Computed values

Compound & Space group & Functional & Calculated excess of the least direct gap over the band gap in TASK [eV] \\
\hline
chromium(VI) oxide & Ama2, orthorhombic & TASK & 0.04 \\
Ca$_2$HfO$_4$ & Pbca, orthorhombic & TASK & 0.12 \\
Ca3MoO6 & R-3 & TASK & 0.00 \\
Zr$_3$SnO$_8$ & P$\bar{1}$, triclinic & TASK & 0.03 \\